Simulation summary

Formula, Space group, Theory, Remark, Result
Dy2W3O12 (dysprosium(III) tungstate), No. 15, r2SCAN shifted to the HSE06 gap, 4f levels left out, direct absorption onset at α = 1 μm⁻¹ 5.46 eV; theoretical E_onset − Eg 0.21 eV; direct absorption onset at α = 10 μm⁻¹ 5.62 eV; direct absorption coefficient at 589 nm 0.00 per μm; maximum theoretical PV efficiency for a 0.5-micrometer-thick absorber (direct absorption only) 0.0 %
Au3CaSi, No. 129, r2SCAN, -, volume 20.4 Å^3/atom
Cu5Rh3, No. 166, r2SCAN, -, CIE L* 87; CIELAB a* -1; CIELAB b* 4; C* value in CIELAB color space 4
CuPmOS, No. 129, r2SCAN, -, volume 16.0 Å^3/atom